Crystal	Symmetry	Case	Functional	Result
CoPd	P-6m2	+1.2% uniaxial strain along [11-20]	MEAM (force field)	total energy per atom referenced to zero strain 1.056 meV/atom; applied uniaxial stress (σ > 0 for tension) 2.103 GPa
Ga2AlPAs2	P3m1, trigonal	+1% biaxial strain in the (0001) plane	MACE-MPA-0 (machine-learned potential)	total energy per atom referenced to zero strain 2.245 meV/atom; average in-plane stress (tensile positive) 1.570 GPa
In3GaAs4	R3m	+0.8% biaxial strain in the (0001) plane	MACE-MPA-0 (machine-learned potential)	total energy per atom referenced to zero strain 1.169 meV/atom; average in-plane stress (tensile positive) 0.819 GPa
K5CuSb2	R-3m, rhombohedral	+1.2% biaxial strain in the (0001) plane	PET-OMat-S (machine-learned potential)	total energy per atom referenced to zero strain 1.344 meV/atom; average in-plane stress (tensile positive) 0.477 GPa